Calculated properties

InTe-II / GGA-PBEsol (remark: without LO-TO splitting) / highest zone-center phonon frequency 90 cm⁻¹
SnSiO4 (Cmmm), -3% biaxial strain in the (100) plane / GGA-PBEsol (remark: without LO-TO splitting) / highest zone-center phonon frequency 898 cm⁻¹
δ′-NbN (P6<sub>3</sub>/mmc) / GGA-PBE (remark: without LO-TO splitting) / highest zone-center phonon frequency 639 cm⁻¹
MoSTe (R3m), biaxially strained by -3% in the (0001) plane / DFT-LDA (remark: without LO-TO splitting) / highest zone-center phonon frequency 434 cm⁻¹